DFT results

compound & space group & theory & result \\
\hline
LaCuGa$_{4}$ & Cmcm, orthorhombic & DFT-r2SCAN & worst-axis resistivity scaling figure of merit ρ$_{0}$ × λ 21.2 ×10⁻¹⁶ Ω m² \\
MgBeB$_{14}$ & Imma, orthorhombic & DFT-r2SCAN & d$_{NN}$(B–B) 1.70 Å; NN Be–B separation 1.99 Å; NN Mg–B separation 2.35 Å \\